First-principles data

We ran PBEsol on orthorhombic Ag2O3 (Fdd2, No. 43) (remark: doubtful) and found that its formation energy is -0.08 eV atom⁻¹. Experimentally, it has a formation enthalpy of 33.9 kJ/mol (298 K).

We ran PET-OMat-S (machine-learned potential) on monoclinic Fe2GeSi (P2_1, No. 4) and found that its formation energy is -0.27 eV atom⁻¹.

When HfTiGe2Si2 (F222) is calculated with r2SCAN (remark: doubtful: it includes the strain energy of another functional's geometry), the formation energy is -0.42 eV atom⁻¹.

We ran PBEsol on monoclinic MgCd2ZnCo2O6 (Cm, No. 8) (remark: doubtful: it includes the strain energy of another functional's geometry) and found that its formation energy is -1.20 eV atom⁻¹.